Computed values

When Au_{i} in sinoite (Si2ON2) is calculated with r2SCAN with HSE06 band edges (remark: further charges may be stable), the 300 K emission peak width (FWHM) for capture of a VBM hole by the 0 charge state is 0.64 eV.
We ran r2SCAN with HSE06 band edges on C on N's site in BaSi2O2N2 [Pbcn] and found that its 300 K emission peak width (FWHM) for capture of a VBM hole by the -1 charge state is 0.73 eV.